First-principles data

At the transition-state theory on optB88-vdW//r2SCAN+rVV10 level, HfI4 adsorbed on a full inhibitor layer of ethanol (bound by EtOH → C2H5O* + ½ H2; 5.7 per nm²) on clean (0001) facet of Ru (1.57 nm² of surface per supercell) (remark: not checked against measurements; it binds more strongly between the inhibitors; rates may be too high at low temperature; with estimated vibrations) shows a 150 °C rate constant for desorption as the intact molecule, as log10(k/s⁻¹) of 10.6, a 250 °C rate constant for desorption as the intact molecule, as log10(k/s⁻¹) of 12.0 and a 350 °C rate constant for desorption as the intact molecule, as log10(k/s⁻¹) of 12.9.
According to HSE06, the complex formed by interstitial H and interstitial H in quartz (SiO$_{2}$) in P3$_{2}$21, #154 (charge -1, spin 1/2, about C2 symmetry, nucleus: Si with 4 O at 1.58 to 1.63 Å, 2.71 Å from the atom with the most spin, mean of 2 alike) (remark: this charge is never the stable one) has a net spin within the atom's Voronoi cell of 0.002 electrons, a p-orbital spin population in the atom's PAW sphere of 0.001 electrons and a d-projected spin magnetization within the atom's PAW sphere of 0.001 electrons.
At the HSE06+rVV10 on r2SCAN+rVV10 geometries level, one Li atom on free-standing pristine monolayer 1T-HfSe2 (remark: the same calculation in r2SCAN+rVV10 missed its lab check) shows an E$_{ads}$ at the most favorable site, referenced to the isolated atom, positive for binding of 2.63 eV.
According to transition-state theory on HSE06-D3(BJ)//r2SCAN+rVV10, tetrakis(dimethylamido)hafnium adsorbed on a full inhibitor layer of aniline (bound by aniline + OH* → C6H6N* + H2O; 4.5 per nm²) on amorphous Al2O3 with 7.2 OH per nm² (1.11 nm² cell) (remark: not checked against measurements; one patch of a glass that a learned potential made; the slab has a lower form; with estimated vibrations) has a 150 °C rate constant for desorption as the intact molecule, as log10(k/s⁻¹) of 11.4 and a 250 °C rate constant for desorption as the intact molecule, as log10(k/s⁻¹) of 12.9.
According to HSE06, a Ca substitutional on Si in zinc-blende GeSi (modeled as ordered, uncharged defect, with off-centering of the calcium atom) (remark: rough, as its electronic state depends on the k-points; rough, as it relaxed to another structure than r2SCAN's; that move may be an artifact of one k-point; rough, as its distortion may be an artifact of one k-point) has an on-site force constant of Ca along the softest direction of 3.2 eV/Å², a middle eigenvalue of the on-site force-constant matrix of Ca of 3.3 eV/Å² and an on-site IFC of Ca (stiffest axis) of 8.3 eV/Å².
According to transition-state theory on ωB97M-V//r2SCAN+rVV10, bis(ethylcyclopentadienyl)ruthenium adsorbed on a full inhibitor layer of CF3COOH (bound by CF3COOH + NH2* → C2O2F3* + NH3; 3.4 per nm²) on amorphous Si3N4 with 4.3 NH2 and 4.3 NH per nm² (1.16 nm² cell) (remark: not checked against measurements; one patch of a glass that a learned potential made; the slab has a lower form; with estimated vibrations) has an activation energy for molecular desorption from the Arrhenius equation at 250 °C of 0.72 eV, a 150 °C rate constant for desorption as the intact molecule, as log10(k/s⁻¹) of 9.7, a 250 °C rate constant for desorption as the intact molecule, as log10(k/s⁻¹) of 11.4 and a 350 °C rate constant for desorption as the intact molecule, as log10(k/s⁻¹) of 12.4.
According to r2SCAN-D4//ωB97X-D3(BJ), the product complex of the gas-phase abstraction TiBr4 + H → TiBr3 + HBr (doublet) (remark: not checked against measurements) has an enthalpy minus the summed enthalpies of the isolated reactants, all at 298 K of -57.2 kJ mol⁻¹.
At the HSE06 on r2SCAN geometries level, an H atom (neighbours Ga at 1.79 Å (which has 4 O), In at 1.94 Å (4 O); nearest O at 2.53 and 2.64 Å) at an O vacancy holding one H (charge +1; as H on metal; the missing O was bonded to 2 In and 1 Ga; nearest metals Ga at 1.5 Å, In at 2.2 Å, In at 2.7 Å, Ga at 3.5 Å and Ga at 3.6 Å) in amorphous InGaZnO4 (cooled at 270 K/ps) (remark: such values missed their lab check, which had only other elements; a learned potential made the glass) shows a ²H quadrupolar coupling constant (C_Q) of 0.059 MHz and an EFG asymmetry parameter η of 0.18.
According to r2SCAN, interstitial Pt in 4H-SiC (spin-polarized, total moment 0 μB at charge state +2 and 1 μB at charge state +1) (remark: such values missed their lab check) has an E$_{rel}$ (q = +2, from the q = +1 geometry) of 0.59 eV, a Huang-Rhys parameter for charge state +2, from the relaxed geometry of charge state +1 of 21, a ħΩ (charge +2, +2/+1 configuration coordinate) of 24 meV, an E$_{rel}$ (q = +1, from the q = +2 geometry) of 0.45 eV, a Huang-Rhys parameter for charge state +1, from the relaxed geometry of charge state +2 of 17 and a ħΩ (charge +1, +2/+1 configuration coordinate) of 22 meV.
According to HSE06 (relaxed in HSE06), chlorine substituting for oxygen in amorphous indium gallium zinc oxide (In:Ga:Zn = 5:1:3) (mean over sites, E$_{F}$ = E$_{CBM}$, vs. ½Cl$_{2}$ and ½O$_{2}$) (remark: a learned potential made the glass; not checked against measurements; some sites trap no further electrons) has a defect formation energy E^f[X^q] for q = +1 of 1.45 eV.
At the ωB97X-D3(BJ) level, gaseous InMe2(OAc)⁺ (doublet, cation of: (acetato)dimethylindium) shows a zero-point energy of 3.299 eV.
At the rev-vdW-DF2 level, Sb-for-N substitution in a suspended h-BN monolayer (remark: such values missed their lab check) shows an ε(0/+1) − E$_{v}$ of -0.53 eV, a (+1/0) transition level referenced to vacuum of -6.50 eV, an ε(−1/0) − E$_{v}$ of 4.50 eV and a (0/-1) transition level referenced to vacuum of -1.47 eV.